Computed values

According to LDA, orthorhombic Rb2PtP2 (Cmcm, no. 63) has a formation enthalpy of -0.55 eV/atom. According to LDA, Ge2SSe2Te (P3m1) (remark: doubtful: it includes the strain energy of another functional's geometry) has a formation enthalpy of -0.11 eV/atom. According to BLYP, tetragonal Zr4LiZn3 (P4/mmm, no. 123) (remark: doubtful: it includes the strain energy of another functional's geometry) has a formation enthalpy of -0.15 eV/atom. At the PBEsol level, tetragonal YAgNiB2C (I-4m2, no. 119) shows a formation enthalpy of -0.26 eV/atom. According to PBEsol, orthorhombic LaGaOSe2 (Pbcm, no. 57) has a formation enthalpy of -1.83 eV/atom. According to r2SCAN+D3(BJ)-ATM+SOC, trigonal Lu3GeS2 (P-3m1, no. 164) has a formation enthalpy of -1.81 eV/atom. At the HSE06 level, ScHfIrAg (F-43m) shows a formation enthalpy of -0.63 eV/atom. According to HSE06, rhombohedral LuRhH6 (R-3m, no. 166) (remark: doubtful: it includes the strain energy of another functional's geometry) has a formation enthalpy of -0.45 eV/atom.